FeB-type thorium monosilicide by r²SCAN => formation energy -0.72 eV/atom [observed: formation enthalpy = -126 kJ/mol, or -0.653 eV/atom (298 K)]
monoclinic RuSF2 in P21/c, monoclinic by r2SCAN+rVV10 => formation energy -1.44 eV/atom
monoclinic In2SiS5 in C2/m, monoclinic, non-spin-polarized by r2SCAN+rVV10 => formation energy -0.69 eV/atom
tetragonal NbCo2 in P4/mmm, tetragonal by r2SCAN+rVV10 => formation energy -0.02 eV/atom [observed: NbCo2 (Fd-3m): formation enthalpy = -13.7 kcal/mol, or -0.198 eV/atom (298 K)]